{"compound": "NbMnCo2", "space_group": "Fm-3m", "system": "(211) surface", "method": "r2SCAN", "γ_surf [J/m^2]": 2.8}
{"compound": "Ga4Nb3O14", "space_group": "P-1", "method": "r2SCAN", "G-modulus [GPa]": 72, "E-modulus [GPa]": 187}
{"compound": "orthorhombic HgZnCl4", "space_group": "I222", "method": "r2SCAN+rVV10", "total magnetic moment per atom [μ_B/atom]": 0.0}
{"compound": "orthorhombic YZrGe2", "space_group": "Amm2", "method": "r2SCAN+rVV10", "ρ_calc [g/cm3]": 6.61, "energy relative to competing phases [meV/atom]": 49, "cohesive energy (E_coh) [eV per atom]": 5.52, "DOS(EF) [per eV per atom]": 0.35}
{"compound": "AgTaF8", "space_group": "Cmcm", "method": "DD-RSH-CAM with spin-orbit coupling", "calculated bandgap difference (lowest direct − fundamental, DD-RSH-CAM) [eV]": 0.00}
{"compound": "Ge2TeSe3", "space_group": "Cmm2", "method": "HSE06", "calculated lowest direct bandgap [eV]": 0.13, "calculated Eg^SOC [eV]": 0.24}
{"compound": "Ca4WO7", "space_group": "P21", "system": "(11-1) surface", "method": "r2SCAN", "γ_surf [J/m^2]": 1.1}
{"compound": "triclinic EuHf6WO16", "space_group": "P1", "method": "r2SCAN", "ρ_calc [g/cm3]": 9.52, "energy relative to competing phases [meV/atom]": 69, "cohesive energy (E_coh) [eV per atom]": 7.41}
{"compound": "monoclinic BiCuO2", "space_group": "C2/c", "method": "HSE06", "calculated Eg [eV]": 2.3}
{"compound": "VO2(IO3)", "space_group": "Cc", "method": "r2SCAN+D4", "heat of formation [eV per atom]": -1.4}
{"compound": "X2-Sc2SiO5", "space_group": "C2/c", "system": "ion: Cu, by: interstitial, directions: 1", "method": "r2SCAN (on a learned potential's structures, which DFT didn't relax again where its forces were small, with any size correction from that potential's own relaxations)", "remark": "here with no correction for the supercell's size", "diffusion barrier of interstitial copper along the most favourable path [eV]": 0.45}
{"compound": "monoclinic Ca4Ag4Bi4Ge4(OH)3Se14Cl", "space_group": "P21/m", "method": "HSE06", "calculated Eg [eV]": 1.1}